crystal; system; theory; remark; hydrogen binding energy relative to the interstitial 4.3 Å inside amorphous Si3N4, with the Fermi level at the silicon valence band maximum (positive if bound) [eV]; H binding energy (positive if bound) relative to interstitial H 4.3 Å into amorphous Si3N4, Fermi level at mid-gap of Si [eV]; energy gained by binding H, relative to interstitial H 4.3 Å into a-Si3N4, for E_F at the Si conduction-band edge [eV]
dangling bond on twofold Si-coordinated N with H added near the Si3N4/Si(001) interface; d_int = 0.1 Å (in a-Si3N4, from interface #2); DFT-HSE06; "one site in one model; a lower structure may be missing; not checked against measurements"; 1.98; 2.04; 1.87